DFT results

Calculations on Zn15Ru (space group P-6m2, hexagonal) with r2SCAN (remark: metallic, and in good metals electrons carry most of the heat) yield a K/μ of 2.48, a longitudinal acoustic velocity of 4.53 km s⁻¹, a transverse sound velocity of 2.32 km s⁻¹, a Debye-averaged speed of sound of 2.60 km s⁻¹, a Debye temperature T_D of 322 K and a minimum lattice thermal conductivity of 0.88 W m⁻¹ K⁻¹.